Simulation summary

Compound & Symmetry & Functional & Mean interband ε″ (800–2500 nm) \\
\hline
LaZrSb & P4/nmm & r2SCAN+rVV10 & 22 \\
Ca$_{2}$PtGe$_{2}$ & P4/mbm & r²SCAN & 11 \\
Hf3Nb2Sn3 & P63/mcm & r²SCAN & 28 \\
Ba$_{2}$Au$_{17}$ & R$\bar{3}$m & r²SCAN & 54 \\
ErMoB3 & P21/m & r²SCAN & 33 \\
Co$_{4}$Si$_{5}$ & P2$_{1}$/m & r²SCAN & 12 \\
IrAuZn & P4/nmm & r²SCAN & 36 \\
Mn$_{3}$AlC$_{2}$ & P6$_{3}$/mmc & r²SCAN & 23 \\
Sc$_{2}$HfIr$_{2}$ & P$\bar{3}$m1 & r²SCAN & 12 \\
Zr$_{3}$SiO & Cmcm & r²SCAN & 36 \\
Sr$_{2}$Mg$_{3}$Si$_{4}$ & C2/m & r²SCAN & 15 \\
MgPt3 & Cmmm & r²SCAN & 35 \\
NiCu$_{3}$Au$_{2}$ & Cmmm & r²SCAN & 38 \\
ZrPdAl$_{2}$ & P4/mmm & r²SCAN & 30 \\
Nb$_{5}$VSb$_{2}$ & P$\bar{4}$m2 & r²SCAN & 50 \\
Ta2Fe3Si & P63/mmc & r²SCAN & 54 \\
Mn2TaGa & P4/mmm & r²SCAN & 25 \\
Er$_{3}$Ir$_{3}$Ga$_{8}$ & Immm & r²SCAN & 31 \\
Sc3PdAl3Sn2 & P-62m & r²SCAN & 21 \\
NiAsTe4 & P2/m & r2SCAN+rVV10 & 38 \\
HfCuSiP & P4/nmm & r²SCAN & 26 \\
Ti$_{2}$MnFe$_{3}$ & P6$_{3}$/mmc & r²SCAN & 47 \\
Pd$_{5}$Ag$_{2}$Au$_{2}$ & P$\bar{1}$ & r²SCAN & 40 \\
Ti$_{4}$CuInC$_{2}$ & P$\bar{6}$m2 & r²SCAN & 31 \\